DFT results

Within r2SCAN molecular dynamics, one impact of a neutral 25 eV H atom on reconstructed clean β-Si₃N₄(0001) (incidence along the surface normal, impact parameter 1.78 Å with respect to N at 0.8 Å depth and 0.46 Å with respect to Si at 1.9 Å depth, surface temperature 0 K, depth counted downward from the top host atom) (remark: one trajectory, not a mean) is found to have a kinetic energy of the substrate at t = 65.4 fs of 0.87 eV. Within r2SCAN molecular dynamics, one impact of a neutral 25 eV Ar atom on H-terminated Si(110) (one H per surface Si atom) (incident along the surface normal, aim point 0.1 Å from the topmost Si, trajectory 0.91 Å from H (1.2 Å above the top) and 0.10 Å from a top Si, T = 0 K, depth measured down from the topmost host atom (negative above)) (remark: one trajectory, not a mean) is found to have a kinetic energy of the substrate at t = 58.4 fs of 13.29 eV, a kinetic energy of the substrate at t = 92 fs of 7.01 eV, a kinetic energy of the substrate at t = 153.1 fs of 5.96 eV, a kinetic energy of the substrate at t = 189.8 fs of 8.20 eV, a kinetic energy of the substrate at t = 227.1 fs of 7.10 eV and a kinetic energy of the substrate at t = 292.1 fs of 6.86 eV. One impact of a neutral 25 eV Ar atom on (110) face of tungsten, initially clean, with 7.1 Cl per nm² added (perpendicular incidence, path 1.48 Å from Cl lying 1.9 Å above the top and 0.57 Å from W lying at the top itself, slab temperature 0 K, depths referenced to the highest host atom, positive downward) was studied in r2SCAN molecular dynamics (remark: one trajectory, not a mean), where its kinetic energy of the substrate at t = 44 fs equals 6.87 eV, its kinetic energy of the substrate at t = 70.7 fs equals 12.78 eV, its kinetic energy of the substrate at t = 95.7 fs equals 9.68 eV, its kinetic energy of the substrate at t = 119.5 fs equals 8.00 eV, its kinetic energy of the substrate at t = 143.2 fs equals 6.16 eV and its kinetic energy of the substrate at t = 186 fs equals 7.64 eV. Within r2SCAN molecular dynamics, one impact of a neutral 50 eV Ar atom on clean amorphous Al₂O₃ surface (incidence along the surface normal, impact parameter 0.83 Å with respect to O at 1.5 Å depth and 1.21 Å with respect to Al at 1.9 Å depth, surface temperature 0 K, depth counted downward from the top host atom) (remark: one trajectory, not a mean; a learned potential made the glass) is found to have a kinetic energy of the substrate at t = 26.5 fs of 20.85 eV, a kinetic energy of the substrate at t = 36.1 fs of 23.14 eV, a kinetic energy of the substrate at t = 70.1 fs of 15.65 eV, a kinetic energy of the substrate at t = 113.7 fs of 14.72 eV, a kinetic energy of the substrate at t = 217.4 fs of 18.06 eV and a kinetic energy of the substrate at t = 298.7 fs of 12.66 eV. One impact of a neutral 25 eV Ar atom on hydroxylated monoclinic HfO2(-111), with 2.3 terminal OH and 2.3 bridging OH per nm², after adding 3.1 HF per nm² (incident along the normal, aimed at a point 0.1 Å from the highest Hf atom, on a line that passes 0.69 Å from F 0.3 Å above the top and 0.10 Å from Hf 1.6 Å below the top, slab at 0 K, depths below the host's highest atom, negative above it) was studied in r2SCAN molecular dynamics (remark: the total energy wasn't well conserved; one trajectory, not a mean), where its kinetic energy of the substrate at t = 58.3 fs equals 14.07 eV, its kinetic energy of the substrate at t = 96.4 fs equals 10.62 eV, its kinetic energy of the substrate at t = 118.4 fs equals 7.96 eV, its kinetic energy of the substrate at t = 140.4 fs equals 8.08 eV, its kinetic energy of the substrate at t = 181.6 fs equals 5.94 eV and its kinetic energy of the substrate at t = 221.9 fs equals 7.01 eV.